DFT results

An O atom (bonded to 1 Ga and 2 Zn; 3.86 Å from the defect) at interstitial H (charge -1; as H on metal; nearest metals Ga at 1.6 Å, In at 1.9 Å, Zn at 2.7 Å, Zn at 3.0 Å and Ga at 3.2 Å) in amorphous InGaZnO_x (In/Ga/Zn molar ratio 2/1/3) was studied in DFT (r2SCAN) (remark: not checked against measurements; a learned potential made the glass; usually not the lowest form at this charge; without the cell's charged background, about 0.2 eV higher per unit of positive charge; with the core hole its sign may differ), where its initial-state O 1s binding-energy shift (relative to its element's mean in the defect-free film) equals -0.19 eV and its initial-state O 1s binding-energy shift (relative to the same atom without the defect) equals 0.08 eV.
Within RPBE on r²SCAN geometries, the Os<sub>W</sub> defect in WC (P-6m2) (remark: not checked against measurements) is found to have a solution energy (against bulk Os and bulk W) of 1.03 eV.
the gas-phase dissociative electron attachment e⁻ + LaCl2(NEt2) → LaCl(NEt2)⁻ (rearranged) + Cl was studied in B2GP-PLYP-D3(BJ)//ωB97X-D3(BJ) (remark: not checked against measurements), where its thermochemical threshold energy at 0 K equals 4.51 eV.
Within r²SCAN+rVV10, one triplet O2 molecule in amorphous SnO2 (at one cell's bottleneck, in a ring of 6 Sn and 6 O atoms, centred 1.28 Å from the nearest atom of the undisturbed glass, closest contact O to O 2.15 Å) (remark: a learned potential made the glass; bonds of the glass change; the search can miss sites where the gas takes an electron or reacts; a lower path may be missing; the top is approximate, as no saddle converged) is found to have a length of the hop over the barrier of 2.0 Å, a largest net move of an atom of the glass in the hop over the barrier of 2.0 Å, a barrier of that single hop from its shallower side (at coarser settings) of 0.21 eV and a barrier of that single hop from its deeper side (at coarser settings) of 0.94 eV.
the gas-phase reaction Ir(cod)Cp + HCOOH → Ir(HCOO)(cod) + CpH (cod: 1,5-cyclooctadiene) was studied in PBE0-D3(BJ)//ωB97X-D3(BJ) (remark: the same calculation in ωB97M-V missed its lab check on activation energies; the saddle lies below the separated products; part of the path wasn't followed, so the barrier may be higher), where its activation enthalpy at 298 K (from separated reactants, singlet path) equals 90.0 kJ/mol.
Within rev-vdW-DF2//r²SCAN+rVV10, the reaction In* + NMe3(g) → In(NMe3)* at a top In atom (originally bonded to 3 O and 3 F) on F-terminated bixbyite In<sub>2</sub>O<sub>3</sub>(111) (3.4 F nm⁻²) (cell area 1.78 nm²) (remark: not checked against measurements; a state may be metastable) is found to have a reaction energy of the ligand's uptake of -0.64 eV.
A Ti atom (bonded to 5 N at 2.05 to 2.16 Å; 2.2 Å from the defect's centre; 4.3 Å into the electrode from the electrode's other outer plane) at an N vacancy (4.3 Å into the electrode from the electrode's outer plane) in a stack of sandwich of non-crystalline Al<sub>2</sub>O<sub>3</sub> between TiN(001) slabs (oxygen content raised by 5.2 atoms per nm²) was studied in LAK ΔSCF on r²SCAN geometries (remark: atoms' shifts narrowly missed their lab check; one small model of the interface; the stack has a lower, rebuilt form), where its core-level Ti 2p binding-energy shift (relative to the same atom without the defect) equals -0.30 eV.
Within LAK on r²SCAN geometries, the metal atom (of those within 4 Å) whose 1s level changes most at interstitial H (charge +1) in amorphous indium zinc oxide with an atomic In:Zn ratio of 2:1 (remark: such values missed their lab check; a learned potential made the glass; some sites aren't minima in HSE06; some sites include a lasting rearrangement of the glass) is found to have a size of the quadrupole coupling C_Q of ⁶⁷Zn (mean over 14 sites where that is Zn) of 26.7 MHz, a size of the quadrupole coupling C_Q of ⁶⁷Zn (lowest of 14 sites where that is Zn) of 12.0 MHz, a size of the quadrupole coupling C_Q of ⁶⁷Zn (highest of 14 sites where that is Zn) of 49.6 MHz, a scatter (1σ) of the size of the quadrupole coupling C_Q of ⁶⁷Zn (over 14 sites where that is Zn) of 10.5 MHz, a size of the quadrupole coupling C_Q of ⁶⁷Zn (mean over the 9 sites where it's bonded to 4 O) of 26.8 MHz and a size of the quadrupole coupling C_Q of ⁶⁷Zn (mean over the 4 sites where it's bonded to 5 O) of 20.8 MHz.
Within harmonic transition-state theory on RPBE//rev-vdW-DF2, the reaction SiH<sub>4</sub>* + Cl* → SiH<sub>3</sub>* + HCl* on Si-terminated NiSi<sub>2</sub>(111) precovered with 9.5 Cl per nm² (A = 1.15 nm²) (remark: the surface itself rearranges; the barrier may be too high, as the path starts above the reactants' lowest state; the layer rearranges into a higher form than its reference, and a lower one may exist) is found to have a log10 of the forward rate constant in s⁻¹ (200 °C, per site at unit coverages) of -29.0, a log10 of the forward rate constant in s⁻¹ (300 °C, per site at unit coverages) of -22.2 and a log10 of the forward rate constant in s⁻¹ (400 °C, per site at unit coverages) of -17.4.
Hf(HCl)Cp(NH)Cl adsorbed on Hf/N-terminated HfN(100) was studied in rev-vdW-DF2 (remark: some starts fell apart, so it may be short-lived), where its longest C-C bond length within the adsorbate equals 1.57 Å, its longest Hf-Cl bond length within the adsorbate equals 3.01 Å, its Cl-H bond length within the adsorbate equals 1.31 Å and its Hf-N bond length within the adsorbate equals 1.99 Å.
the reaction Ir(C2H4)2(Cp)* + O* → Ir(cyclo[CCHCHCHCH])(C2H4)2* + OH* on Ir(111) precovered with 7.4 O per nm² (1.61 nm² cell) was studied in RPBE//rev-vdW-DF2 (remark: the clean surface was searched harder than the layer; the clean surface's cell may differ in width), where its energy of the transition state less that on the clean surface, both relative to the gas equals 0.81 eV.
Within HSE06 ΔSCF on r²SCAN+rVV10 geometries, a surface O atom (bonded to H and 2 Hf; accepting an H bond from O; 0.2 Å below the adsorbate-free surface's top heavy atom) beside reacted HCl (split into Cl (on Hf) and H (on O)) on hydroxyl-covered monoclinic HfO<sub>2</sub>(001) with a bridging OH density of 7.6 × 10¹⁴ cm⁻² (adsorbate coverage of 0.95 per nm²) (remark: its lab check passed, but had no case like this; other products may be lower) is found to have a core-level O 1s binding energy (from the vacuum level of the adsorbate-free surface, calibrated to one measured line) of 537.06 eV and a core-level O 1s binding-energy shift (relative to the substrate's own line) of 1.75 eV.